DFT results

[r2SCAN meta-GGA] LaPdGa (Pnma): minimum palladium–gallium bond distance d_min = 2.67 Å, minimum lanthanum–palladium bond distance d_min = 2.92 Å